First-principles data

| Formula | Space group | Method | Result |
|---|---|---|---|
| Rb2Li2SeTe | P4mm | PET-OMAD-S (machine-learned potential) | bulk modulus 20 GPa |
| LiCuZn2 | P6_3/mmc | HSE | density of states within about 0.2 eV of the Fermi level 0.410 states/eV per atom |